DFT results

formula; space group; case; theory; remark; result
trigonal Cd6S2Se3Te; P3m1; neutral interstitial selenium (Se_i), simulation box of 48 atoms; DFT-HSE06; -; "computed widest gap near the Fermi level 0.742 eV; computed gap between filled and empty levels 0.742 eV"
cubic NbNi5; F-43m; neutral niobium monovacancy (V_Nb), simulation box of 24 atoms; DFT-r2SCAN; -; density of states within about 0.4 eV of the Fermi level 1.268 states/eV per atom
AgC4N3; Cm; -; HSE06+D3(BJ); -; "computed widest gap near the Fermi level 4.700 eV; computed gap between filled and empty levels 4.700 eV"
rhombohedral CdZn4S2Se3 (11-20); R3m; 7.9 Å thick; Stillinger-Weber (force field); -; surface energy 1.0 J/m2
tetragonal CsLiMgS2; I-4m2; neutral lithium monovacancy (V_Li), simulation box of 25 atoms; DSH; -; "computed widest gap near the Fermi level 4.157 eV; computed gap between filled and empty levels 1.024 eV; net spin moment of the cell 1 μB; largest spin moment on one atom 0.192 μB"
cubic CuInSn (1 1 0); F-43m; 17.8 Å thick; HISS; -; work function 4.4 eV
α-Sr2VO4; I4/mmm; Mn substituting for V, 1 in 5; DFT-PBEsol; -; "density of states within about 0.4 eV of the Fermi level 0.324 states/eV per atom; spin polarisation near the Fermi level 36.96 %; net spin moment of the cell 5.418 μB; largest spin moment on one atom 2.192 μB"
hexagonal ZrTaW4; P63mc; -; BLYP; doubtful: it includes the strain energy of another functional's geometry; energy of formation 0.0 eV/atom
monoclinic Tl2PdHgCl6 (1 0 0); C2/m; 10.3 Å thick; DFT-HSE06; -; ionization energy 6.9 eV
orthorhombic PbN3Br (0 1 0); Pnma; 4.2 Å thick; HISS; -; ionization energy 7.3 eV
tetragonal FeGa3; P42/mnm; -; DFT (LDA); -; computed band gap 0.4 eV
CoIn2; -; (101) film, about 8 Å thick, with Ni for the outermost Co; DFT-HSE06; doubtful: the cells may be in different spin or electronic states, so their differences needn't come from the stated change; density of states within about 0.2 eV of the Fermi level 0.521 states/eV per atom
GeSi7; P-4m2; P substituting for Si (site 3 of 8), 7.14% P; DFT-HSE06; -; "computed widest gap near the Fermi level 0.507 eV; computed gap between filled and empty levels 0.000 eV"
Ba4GaO; Pmn21; (110) surface, 12.4 Å film; DFT (LDA); -; density of states within about 0.2 eV of the Fermi level 0.947 states/eV per atom
hexagonal Pd3In (0001); P63/mmc; 11.3 Å thick; r²SCAN+rVV10; -; work function 4.9 eV
monoclinic CsRbAg2ZrTe4; P2; neutral silver monovacancy (V_Ag) (site 2 of 2), 36-atom supercell, referenced to the pure elements; DFT-r2SCAN; -; defect formation energy 1.3 eV